compound	symmetry	case	theory	remark	result
an extra Mg atom in organosilicate glass (SiCOH) with two methyl groups to three Si	-	charge +2, mean over cells	DFT-r2SCAN	the glass is a bond-switching model; a saddle is unconfirmed	Bader charge of magnesium (Mg) at the saddle point of the diffusion hop 1.79 e; total magnetisation at the diffusion saddle point 0 μ_B; distance between Mg and the closest neighboring atom in the activated state of migration 1.99 angstrom; distortion energy of the amorphous matrix at the saddle point for migration 1.94 eV
Mg interstitial in a-Ta2O5	-	+2 charge state, average over supercells	DFT-r2SCAN	a learned potential made the glass	Bader charge of magnesium (Mg) at the saddle point of the diffusion hop 1.77 e; total magnetisation at the diffusion saddle point 0 μ_B; distance between Mg and the closest neighboring atom in the activated state of migration 1.96 angstrom; distortion energy of the amorphous matrix at the saddle point for migration 2.23 eV
interstitial Mg atom in phosphosilicate glass with P/Si ratio 1/8	-	q = +2, average of the lowest-energy sites of the cells	DFT-r2SCAN	the glass is a bond-switching model	QTAIM charge of Mg 1.78 e; total magnetisation 0 μ_B
one Mg atom on a substrate-free 1H-NbS2 single layer with an isolated S vacancy in the upper atomic plane of S	-	landing site when arriving from above	rev-vdW-DF2	-	QTAIM charge of Mg 1.23 e; Hirshfeld moment on Mg 0.00 μ_B; total magnetisation 0 μ_B; nearest-neighbour Mg–S distance 2.52 angstrom; nearest-neighbour Mg–Nb distance 2.94 angstrom
ordered Hf0.5Zr0.5O2	Pc, monoclinic	V_O-Mg_Hf, polar orthorhombic phase, Hf and Zr in alternate (001) planes, charge -2, on the O site with 2 Hf at 2.13 to 2.25 Å and 2 Zr at 2.13 to 2.26 Å, atom: Mg with 6 O at 2.05 to 2.22 Å, part of the defect	DFT-r2SCAN	the vacancy's electrons may be shared out unevenly	ground-state Bader charge of Mg 1.70 e
Mg single atom on defective free-standing 1H-MoSe2 monolayer with a seven-atom vacancy (1 Mo + its 6 Se neighbours)	-	relaxed adsorption geometry	r²SCAN+rVV10	-	QTAIM charge of Mg 1.43 e; Hirshfeld moment on Mg 0.03 μ_B; total magnetisation 2 μ_B; nearest-neighbour Mg–Mo distance 3.10 angstrom
B1 magnesia	-	V_O-N_O, in the q = -1 charge state	DFT-r2SCAN	leaves out electrons in basins with no nucleus	mean Bader charge per atom for 2 Mg atoms lying 1.5 Å from the defect center 1.62 e; mean Bader charge per atom for 2 Mg atoms lying 2.5 Å from the defect center 1.66 e; mean Bader charge per atom for 2 Mg atoms lying 2.6 Å from the defect center 1.63 e; mean Bader charge per atom for 2 O atoms lying 2.6 Å from the defect center -1.69 e; mean Bader charge per atom for 4 Mg atoms lying 3.3 Å from the defect center 1.64 e; mean Bader charge per atom for 2 O atoms lying 3.3 Å from the defect center -1.69 e
additional Mg atom in carbon-doped oxide (SiCOH) with one methyl per Si atom	-	+2 charge state, average over supercells	DFT-r2SCAN	the glass is a bond-switching model	q_Bader(Mg) at the starting point of migration 1.78 e; M_tot at the migration IS 0 μ_B; shortest interatomic distance to Mg in the initial state of migration 2.02 angstrom; E_strain of the glass (initial state of migration) 2.01 eV